AlInO3 in Pnma by r²SCAN → c_V(298 K) 0.474 J g⁻¹ K⁻¹
TaScMg2O6 in R3 by r²SCAN → average on-site force constant of Mg 165 N/m, average on-site force constant of Sc 267 N/m, average on-site force constant of Ta 532 N/m, average on-site force constant of O 219 N/m